Computed values

optB88-vdW//rev-vdW-DF2 predicts that CH3C(O)2CHC(C)O* → CH3C(CH)(O)O* + CCO* on Ru(10-11) (remark: the same calculation in rev-vdW-DF2 missed its lab check) has an activation energy (Ea) relative to the adsorbed reactant state of 1.13 eV.
rev-vdW-DF2 predicts that the elementary step CH3CH2CH* + * → CH3CH2C* + H* on Mo(110) (remark: this method missed its lab check) has an activation energy (Ea) relative to the adsorbed reactant state of 0.18 eV.